Computed values

[HSE] K₂RbSe₄V [I4̄2m, No. 121]: theoretical smallest direct gap = 1.96 eV, theoretical band gap in the presence of spin-orbit coupling = 1.91 eV
[HSE] lutetium oxyselenide (Lu₂O₂Se) [P6₃/mmc, No. 194]: theoretical smallest direct gap = 2.98 eV, theoretical band gap in the presence of spin-orbit coupling = 2.81 eV, theoretical smallest same-k valence-to-conduction gap with SOC = 2.81 eV
[HSE] Ba₂Bi₂Zn [Cmc2₁, No. 36]: theoretical smallest direct gap = 0.29 eV, theoretical band gap in the presence of spin-orbit coupling = 0.00 eV
[HSE] K2NaBiO4 [I-4]: theoretical smallest direct gap = 3.21 eV, theoretical band gap in the presence of spin-orbit coupling = 3.23 eV, theoretical smallest same-k valence-to-conduction gap with SOC = 3.23 eV
[HSE] Cl₅CsEu₂ [I4/mcm, No. 140]: theoretical smallest direct gap = 3.27 eV
[HSE] Th3P2N2 [R-3m]: theoretical smallest direct gap = 1.81 eV, theoretical band gap in the presence of spin-orbit coupling = 1.41 eV, theoretical smallest same-k valence-to-conduction gap with SOC = 1.66 eV
[HSE] C6H4CuN6O4 [C2/m]: theoretical smallest direct gap = 3.72 eV
[HSE] KHC₃O₂ [P2₁/c, No. 14]: theoretical smallest direct gap = 2.78 eV, theoretical band gap in the presence of spin-orbit coupling = 2.75 eV
[HSE] Ca₂NpO₆Pb [R3, No. 146]: theoretical smallest direct gap = 3.17 eV
[HSE] BrO₂Pa [Cmcm, No. 63]: theoretical smallest direct gap = 3.89 eV, theoretical band gap in the presence of spin-orbit coupling = 3.48 eV, theoretical smallest same-k valence-to-conduction gap with SOC = 3.59 eV
[HSE] Fe2WO6 [Pbcn]: theoretical smallest direct gap = 2.89 eV, theoretical band gap in the presence of spin-orbit coupling = 2.88 eV
[HSE] O₁₆Pb₇Sr₂ [R3̄, No. 148]: theoretical smallest direct gap = 0.95 eV, theoretical band gap in the presence of spin-orbit coupling = 0.77 eV, theoretical smallest same-k valence-to-conduction gap with SOC = 0.96 eV
[HSE] BiBr₆Yb [R3, No. 146]: theoretical smallest direct gap = 2.22 eV
[HSE] Br₆CrGe₂ [C2/m, No. 12]: theoretical smallest direct gap = 2.50 eV
[HSE] C₁₄H₁₃BrO₃ [P1̄, No. 2]: theoretical smallest direct gap = 4.41 eV, theoretical band gap in the presence of spin-orbit coupling = 4.40 eV
[HSE] cyclopentadienylzirconium tribromide (ZrC₅H₅Br₃) [P1̄, No. 2]: theoretical smallest direct gap = 3.44 eV, theoretical band gap in the presence of spin-orbit coupling = 3.34 eV
[HSE] Br₄H₂TmY [P6̄m2, No. 187] (remark: 4f levels left out): theoretical smallest direct gap = 4.67 eV
[HSE] Ag₂AuPS₄ [Fmm2, No. 42]: theoretical smallest direct gap = 2.44 eV, theoretical band gap in the presence of spin-orbit coupling = 2.11 eV, theoretical smallest same-k valence-to-conduction gap with SOC = 2.44 eV
[HSE] Ni(BrO₄)₂·6H₂O [P3̄, No. 147]: theoretical smallest direct gap = 5.15 eV
[r²SCAN] Ba₂ClO₃Sc [P4/nmm, No. 129]: theoretical smallest direct gap = 4.20 eV
[HSE] IO₆PdTl [P312, No. 149]: theoretical smallest direct gap = 2.68 eV, theoretical band gap in the presence of spin-orbit coupling = 2.20 eV, theoretical smallest same-k valence-to-conduction gap with SOC = 2.64 eV
[HSE] BeGaAlSe4 [I-4]: theoretical smallest direct gap = 3.31 eV, theoretical band gap in the presence of spin-orbit coupling = 3.06 eV, theoretical smallest same-k valence-to-conduction gap with SOC = 3.17 eV
[HSE] Ac₂HfS₆Tl₂ [C2/m, No. 12]: theoretical smallest direct gap = 2.81 eV, theoretical band gap in the presence of spin-orbit coupling = 2.25 eV, theoretical smallest same-k valence-to-conduction gap with SOC = 2.75 eV
[HSE] BBa₂IO₃ [P3̄m1, No. 164]: theoretical smallest direct gap = 5.22 eV, theoretical band gap in the presence of spin-orbit coupling = 5.21 eV, theoretical smallest same-k valence-to-conduction gap with SOC = 5.21 eV